{"formula": "CsLaHfZrO6", "sg": "Amm2", "case": "2 + 2 superlattice", "xc": "DFT (PBE)", "electron effective mass [m_0]": 0.82}
{"formula": "MoSe2Te2W", "sg": "P-6m2", "case": "periodic 1/1 multilayer", "xc": "MACE-MPA-0+D3(BJ) (machine-learned potential)", "formation energy [eV per atom]": -0.4}